DFT results

We ran r2SCAN ΔSCF on r2SCAN+rVV10 geometries on a C atom (in C5H5F3O2; bonded to 3 F and C) of reacted trifluoroacetylacetone (enol) (turned into C6H8F3O2 (with CH3 from the slab, on Si)) on α-cristobalite SiO₂(101) surface with 2.4 OSi(CH3)3 and 2.4 OH groups per nm² (coverage 0.61 per nm²) (remark: not checked against measurements; one of several forms of this termination; other products may be lower) and found that its core-level C 1s binding-energy shift (relative to C bonded to 3 F and C in gaseous Htfac) is -1.54 eV, its initial-state part of the C 1s shift (relative to C bonded to 3 F and C in gaseous Htfac) is -0.70 eV and its final-state (screening) part of the C 1s shift (relative to C bonded to 3 F and C in gaseous Htfac) is -0.84 eV.
When a C atom (bonded to 1 H at 1.09 Å and 3 Si at 1.87 to 1.88 Å; bonded to the added H; 3.4 Å into the 4H-SiC from the interface at the C face (000-1) of 4H-SiC) at interstitial H (charge +1; 2.3 Å into the 4H-SiC from the interface at the C face (000-1) of 4H-SiC) in a stack of nitrided SiO₂ on the (0001) and (000-1) faces of 4H-SiC is calculated with PBEsol ΔSCF on HSE06 geometries (remark: atoms' shifts narrowly missed their lab check; one small model of the interface), the C 1s CLS vs. the same atom with the defect absent is 0.32 eV, the C 1s binding-energy shift excluding final-state screening, vs. the same atom with no defect is 0.13 eV and the final-state term of ΔEB(C 1s) relative to the same atom in the defect-free model is 0.19 eV.
When a C atom (bonded to 3 H and C) of intact adsorbed BuPO3H2 on hydroxylated (001) face of anatase-phase TiO₂ bearing 4.7 terminal OH groups per square nanometer (coverage 0.78 per nm²) is calculated with PBEsol ΔSCF on r2SCAN+rVV10 geometries (remark: not checked against measurements; the real surface's full reconstruction is left out), the core-level C 1s binding-energy shift (relative to C bonded to 3 H and C in gaseous BuPO3H2) is -0.40 eV.
When a C atom (bonded to H and 2 C, and to Ge of the surface; one of 2 alike) of intact adsorbed benzene on bare Ge(100), with buckled dimers (p(2×2)) (coverage 0.78 per nm²) is calculated with PBEsol ΔSCF on r2SCAN+rVV10 geometries (remark: not checked against measurements), the core-level C 1s binding-energy shift (relative to C bonded to H and 2 C in gaseous C6H6) is -1.32 eV.
We ran HSE06 ΔSCF on r2SCAN+rVV10 geometries on a C atom (in C7H12HfNO; bonded to 3 H and N; one of 2 alike) of the adsorbed product of the step O-Hf(C5H5)(NMe2)2* + H2O → O-Hf(C5H5)(NMe2)(OH)* + HNMe2 (earlier: HfCp(NMe2)3 binds at O-H and loses NMe2 as HNMe2) on hydroxylated hexagonal La2O3(0001), with 10.0 OH per nm² (coverage 0.83 per nm²) (remark: not checked against measurements; one of several forms of this termination; the surface is metastable, as it has a lower form; the product may have lower forms; a little less sure, as it converged slowly) and found that its ΔBE(C 1s) vs. C bonded to 3 H and 1 N in HfCp(NMe2)3(g) is -1.47 eV.
We ran r2SCAN ΔSCF on r2SCAN+rVV10 geometries on a C atom (bonded to 3 C, and to Rh of the surface) of intact adsorbed Ru(EtCp)2 on uncovered (111) face of rhodium (coverage 1.01 per nm²) (remark: not checked against measurements; partly dissociated, with a bond stretched by over 18%) and found that its core-level C 1s binding-energy shift (relative to C bonded to 3 C and Ru in gaseous Ru(EtCp)2, after adding the adsorbate-free surface's work function) is -0.49 eV, its initial-state part of the C 1s shift (relative to C bonded to 3 C and Ru in gaseous Ru(EtCp)2, after adding the adsorbate-free surface's work function) is 1.88 eV and its final-state (screening) part of the C 1s shift (relative to C bonded to 3 C and Ru in gaseous Ru(EtCp)2, after adding the adsorbate-free surface's work function) is -2.37 eV.
When a C atom (bonded to O and Co, and to O of the surface) of intact adsorbed Co(CO)3(NO) on HfO₂(1̄11) (monoclinic, hydroxylated, 2.3 terminal OH nm⁻² + 2.3 bridging OH nm⁻²) (coverage 0.76 per nm²) is calculated with PBEsol ΔSCF on r2SCAN+rVV10 geometries (remark: not checked against measurements; a bond of the surface opens; less sure, as electrons probably drifted into a level that the hole pulls down), the C 1s CLS vs. gaseous Co(CO)₃(NO) (C site bonded to O and Co) is -1.48 eV.
We ran PBEsol ΔSCF on r2SCAN+rVV10 geometries on a C atom (in CH3; bonded to 3 H, and to Ir of the surface) of the adsorbed product of the step AlMe2(OiPr) → AlMe(OiPr)* + Me* on bare Ir(111) (coverage 0.98 per nm²) (remark: not checked against measurements; the product may have lower forms) and found that its ΔBE (C 1s, adsorbate-free surface WF added) vs. C bonded to 3 H and Al in the gas-phase DMAI monomer, AlMe2(OiPr) is -1.21 eV.
When a C atom (bonded to 3 H and Al; C-Al 2.03 Å) of intact adsorbed Al2Me6 on (0001)-oriented α-Al₂O₃ with its surface hydroxylated to 15.3 bridging OH per nm² (coverage 0.73 per nm²) is calculated with r2SCAN ΔSCF on r2SCAN+rVV10 geometries (remark: not checked against measurements; partly dissociated, with a bond stretched by over 18%), the core-level C 1s binding-energy shift (relative to C bonded to 3 H and Al in gaseous Al2Me6) is -1.24 eV, the initial-state part of the C 1s shift (relative to C bonded to 3 H and Al in gaseous Al2Me6) is -0.16 eV and the final-state (screening) part of the C 1s shift (relative to C bonded to 3 H and Al in gaseous Al2Me6) is -1.08 eV.
We ran r2SCAN ΔSCF on r2SCAN+rVV10 geometries on a C atom (bonded to 2 F, and to 2 Si and 2 Ti of the surface) of intact adsorbed CF2 on TiSi₂(001) (Strukturbericht C54, clean surface) (coverage 0.64 per nm²) (remark: not checked against measurements; the thin slab distorts; the surface is metastable, as it has a lower form; at best metastable, as a reacted form is lower) and found that its shift in C 1s core ionisation energy (binding energy plus adsorbate-free surface work function) relative to carbon attached to 2 F in CF₂ gas is -7.23 eV, its initial-state C 1s binding energy shift (vs. C bound to 2 F in gaseous CF₂, work function of the adsorbate-free surface added) is -1.67 eV and its final-state (FS) term of the C 1s CLS (ref. C bound to 2 F in CF₂ gas, adsorbate-free surface WF added) is -5.56 eV.
When a C atom (in C2H6Pt; bonded to 3 H and Pt, and to Ni of the surface) of reacted Pt(MeCp)Me3 (split into C2H6Pt (on Ni and Si), C6H7 (on Ni and Si) and CH3 (on Si)) on clean NiSi(010) (Pnma setting, b the shortest axis) (coverage 0.89 per nm²) is calculated with RPBE ΔSCF on r2SCAN+rVV10 geometries (remark: not checked against measurements; the thin slab distorts; the surface is metastable, as it has a lower form; other products may be lower), the C 1s binding energy plus the adsorbate-free surface's work function, minus the 1s binding energy of C bonded to 3 H and Pt in gas-phase Pt(MeCp)Me3 is -1.26 eV.
We ran PBEsol ΔSCF on r2SCAN+rVV10 geometries on a C atom (bonded to H and 2 C, and to 2 Co of the surface; one of 2 alike) of intact adsorbed (benzene)(1,3-cyclohexadiene)ruthenium on uncovered (0001) face of cobalt (coverage 1.19 per nm²) (remark: not checked against measurements; partly dissociated, with a bond stretched by over 18%) and found that its core-level C 1s binding-energy shift (relative to C bonded to H, 2 C and Ru in gaseous Ru(C6H6)(chd), C-C 1.42 to 1.43 Å, C-Ru 2.13 Å, after adding the adsorbate-free surface's work function) is -0.49 eV.
We ran r2SCAN ΔSCF on r2SCAN+rVV10 geometries on a C atom (in C9H21O3Ti; bonded to 3 H and C; C-C 1.51 Å; one of 4 alike) of the adsorbed product of the step Ti(OiPr)4 → Ti(OiPr)3* + OiPr* on bare wurtzite ZnO(10-10) (coverage 0.75 per nm²) (remark: not checked against measurements; the product may have lower forms) and found that its core-level C 1s binding-energy shift (relative to C bonded to 3 H and C in gaseous Ti(OiPr)4) is -0.18 eV, its initial-state part of the C 1s shift (relative to C bonded to 3 H and C in gaseous Ti(OiPr)4) is 0.78 eV and its final-state (screening) part of the C 1s shift (relative to C bonded to 3 H and C in gaseous Ti(OiPr)4) is -0.96 eV.
When a C atom (bonded to 3 H and C; one of 3 alike) of intact adsorbed tBuNH2 on uncovered (110) face of molybdenum (coverage 0.89 per nm²) is calculated with r2SCAN ΔSCF on r2SCAN+rVV10 geometries (remark: not checked against measurements), the core-level C 1s binding-energy shift (relative to C bonded to 3 H and C in gaseous tBuNH2, after adding the adsorbate-free surface's work function) is -0.77 eV, the initial-state part of the C 1s shift (relative to C bonded to 3 H and C in gaseous tBuNH2, after adding the adsorbate-free surface's work function) is 1.62 eV and the final-state (screening) part of the C 1s shift (relative to C bonded to 3 H and C in gaseous tBuNH2, after adding the adsorbate-free surface's work function) is -2.39 eV.
We ran PBEsol ΔSCF on r2SCAN+rVV10 geometries on a C atom (bonded to 3 H and C, and to W of the surface; one of 2 alike) of intact adsorbed acetylacetone (enol) on uncovered (110) face of tungsten (coverage 0.88 per nm²) (remark: not checked against measurements) and found that its core-level C 1s binding-energy shift (relative to C bonded to 3 H and C in gaseous Hacac, a mean over 2 such atoms, after adding the adsorbate-free surface's work function) is -1.16 eV.